Computed values

crystal, space group, case, method, remark, effective harmonic phonon energy of the q = +1 potential energy curve in the +1/0 configuration coordinate diagram [meV], "Franck–Condon shift dFC in charge state 0, from the geometry of charge state +1 [eV]", "Huang-Rhys parameter for charge state 0, from the relaxed geometry of charge state +1", effective harmonic phonon energy of the q = 0 potential energy curve in the +1/0 configuration coordinate diagram [meV], free-to-bound emission linewidth at 0 K (electron capture in charge state +1) [eV]
cubic yttrium sesquioxide, "Ia-3, No. 206", "O self-interstitial, net spin 1 μB at charge +1 and 0 μB at charge 0", HISS, such values missed their lab check, 28, 1.73, 48, 33, 0.55
monoclinic InGaZnO4 (indium gallium zinc oxide), "P2/m, No. 10", "pair made of Si replacing Ga and a vacant In site, with its cations ordered, on the In site with 6 O neighbours at a mean 2.19 Å, net spin 1 μB at charge +1 and 2 μB at charge 0, in a metastable form at charge +1 and 0", DD-r2SCAN, the same atoms are lower as another defect; may be a broken-symmetry spin state; one charge is never the lowest (negative U); such values missed their lab check, 21, 1.01, 31, 28, 0.47